DFT results

[DFT-LDA] cubic BaZrO3, Hf_Zr, 1 in 8: lattice parameter a = 4.157 Å, mean dopant–neighbour distance over the 6 closest atoms = 2.066 Å, lattice volume change on a per-atom basis = -0.297 %
[DFT (PBE)] Pb3ZrTi2O9 in P4mm: lattice parameter a = 3.916 Å, lattice parameter c = 14.13 Å
[DFT-LDA] FeCoC2O6 in R-3: lattice parameter a = 4.599 Å, lattice parameter c = 14.34 Å
[r2SCAN meta-GGA] In7P2As5 in R3m: lattice parameter a = 4.278 Å, lattice parameter c = 73.36 Å
[PBE+D3(BJ)] InGaS2 in R3m, Hg substituting for In, 1 in 7: lattice parameter a = 3.743 Å, lattice parameter c = 23.18 Å, mean dopant–neighbour distance over the 4 closest atoms = 2.581 Å, lattice volume change on a per-atom basis = -1.115 %
[DFT (PBE)] HfNb5N6 in C2/m: lattice parameter a = 16.24 Å, b-axis length = 3.114 Å, lattice parameter c = 5.510 Å, density = 9.142 g/cm3, average nearest-neighbor distance = 2.196 Å, β (conventional cell) = 108.6 °
[DFT (PBE)] KCrP2S7 in C2, As substituting for S (site 4 of 4), 14.3% As: lattice parameter a = 8.713 Å, b-axis length = 9.780 Å, lattice parameter c = 6.666 Å, mean nearest-neighbor distance d_NN of the dopant site = 2.292 Å, lattice volume change on a per-atom basis = 1.553 %
[r2SCAN meta-GGA] Ge3Si3N8 in P-6: lattice parameter a = 7.823 Å, lattice parameter c = 2.990 Å